Computed values

HISS predicts that In6Co (space group P4/mmm) (-2% [100] uniaxial strain) has a computed band gap of 0.00 eV.
HSE06 hybrid DFT predicts that Pt8TaZr (space group Cmmm) has a computed band gap of 0.00 eV.